Simulation summary

NH<sub>2</sub>/IrO<sub>2</sub>(110), clean surface, coverage 0.83 per nm², intact by r2SCAN+rVV10 (remark: the thin slab distorts) → shortest interfacial N-Ir bond, adsorbate N to substrate Ir 1.90 Å, largest Δd(N-H) on adsorption -0.014 Å
NH<sub>3</sub> on the (111) surface of iridium precovered with 6.8 CN species per nm², 1.03 nm² cell by rev-vdW-DF2 (remark: the search may have missed a lower arrangement of the layer) → nearest-neighbour N_ads–Ir_surf distance 2.12 Å, maximum N-H bond length within the adsorbate 1.04 Å